{"formula": "CuH12N2O6Sn", "sg": "P-1", "xc": "r2SCAN+rVV10", "net magnetic moment μ [Bohr magnetons per atom]": 0.00}
{"formula": "Hf4Ta2Zn3C3", "sg": "C2/c", "xc": "r²SCAN", "5d-projected local density of states at the Fermi level per eV per hafnium atom": 0.52, "5d-projected local density of states at the Fermi level per eV per tantalum atom": 0.52, "3d-projected local density of states at the Fermi level per eV per zinc atom": 0.015, "2p-projected local density of states at the Fermi level per eV per carbon atom": 0.078}
{"formula": "C2NbZr2", "sg": "C2/m", "xc": "r²SCAN", "R at λ = 450 nm [%]": 41, "R at λ = 550 nm [%]": 41, "R at λ = 633 nm [%]": 43, "R at λ = 650 nm [%]": 44}
{"formula": "CGeNbV", "sg": "P-3m1", "xc": "r²SCAN", "Ge 4p orbital occupancy per atom": 2.8, "Ge 4p-band center vs. EF (occupied states) [eV]": -3.51, "C 2p orbital occupancy per atom": 3.2, "C 2p-band center vs. EF (occupied states) [eV]": -4.68}
{"formula": "Ge3Nb2Ti3", "sg": "P63/mcm", "xc": "r²SCAN", "Ge 4p orbital occupancy per atom": 3.1, "Ge 4p-band center vs. EF (occupied states) [eV]": -3.37}
{"formula": "C8H14Br2N2O2", "sg": "P21/c", "xc": "r2SCAN+rVV10", "C 2p orbital occupancy per atom": 2.7, "carbon 2p band centre (filled states only, valence band top at zero) [eV]": -4.60, "H 1s orbital occupancy per atom": 0.7, "hydrogen 1s band centre (filled states only, valence band top at zero) [eV]": -5.05, "O 2p orbital occupancy per atom": 4.7, "oxygen 2p band centre (filled states only, valence band top at zero) [eV]": -2.49}
{"formula": "InNbS2", "sg": "P-6m2", "xc": "r²SCAN", "Nb quadrupolar coupling constant CQ (absolute value) [MHz]": 28.9, "highest-frequency Nb NQR line [MHz]": 4.82, "main component Vzz of the EFG tensor at S [×10²¹ V/m²]": -0.25, "S-site field-gradient asymmetry parameter": 0.00, "S quadrupolar coupling constant CQ (absolute value) [MHz]": 0.413, "highest-frequency S NQR line [MHz]": 0.206}
{"formula": "S2Sc6Se3Si", "sg": "C2/m", "xc": "r²SCAN", "elastic constant C11 [GPa]": 162, "elastic constant C12 [GPa]": 46.4, "elastic constant C13 [GPa]": 59.0, "elastic constant C22 [GPa]": 162, "elastic constant C23 [GPa]": 59.2, "elastic constant C33 [GPa]": 152}
{"formula": "CuSbZr2", "sg": "P21/m", "xc": "r²SCAN", "plasma frequency [eV]": 3.39, "vF,rms [×10⁵ m/s]": 3.54, "resistivity–mean free path product (ρλ) [×10⁻¹⁶ Ω m²]": 15.8, "lowest free-carrier plasma energy [eV]": 2.39, "highest plasma frequency ωp in any direction [eV]": 4.49, "ρ0λ along the best axis [×10⁻¹⁶ Ω m²]": 8.99}
{"formula": "AgSb3", "sg": "R-3m", "xc": "r2SCAN+rVV10", "cell volume per atom [Å^3/atom]": 25.9}
{"formula": "GeNaS2", "sg": "P2/m", "xc": "r²SCAN", "main component Vzz of the EFG tensor at Ge [×10²¹ V/m²]": -10.5, "Ge-site field-gradient asymmetry parameter": 0.44, "Ge quadrupolar coupling constant CQ (absolute value) [MHz]": 49.9, "highest-frequency Ge NQR line [MHz]": 8.18}
{"formula": "Pt5RhSc2", "sg": "Pbam", "xc": "r²SCAN", "average QTAIM charge of Sc [e]": 1.69, "average QTAIM charge of Rh [e]": -0.28, "average QTAIM charge of Pt [e]": -0.62}
{"formula": "O2P3Sr6", "sg": "I4/mmm", "xc": "r2SCAN+rVV10", "Im ε_inter at ħω = 3 eV": 1.5, "Im ε_inter at ħω = 5 eV": 6.0}
{"formula": "CdCs3H5", "sg": "I4/mcm", "xc": "r²SCAN", "cell volume per atom [Å^3/atom]": 24.8}
{"formula": "Fe2Ge2Th", "sg": "I4/mmm", "xc": "r²SCAN", "plasma frequency [eV]": 2.17, "vF,rms [×10⁵ m/s]": 2.98, "resistivity–mean free path product (ρλ) [×10⁻¹⁶ Ω m²]": 35.2, "lowest free-carrier plasma energy [eV]": 1.88, "highest plasma frequency ωp in any direction [eV]": 2.66, "ρ0λ along the best axis [×10⁻¹⁶ Ω m²]": 25.6}
{"formula": "CuPSiZr", "sg": "P4/nmm", "xc": "r²SCAN", "plasma frequency [eV]": 3.32, "vF,rms [×10⁵ m/s]": 6.87, "resistivity–mean free path product (ρλ) [×10⁻¹⁶ Ω m²]": 31.8, "lowest free-carrier plasma energy [eV]": 2.21, "highest plasma frequency ωp in any direction [eV]": 3.75, "ρ0λ along the best axis [×10⁻¹⁶ Ω m²]": 26.1}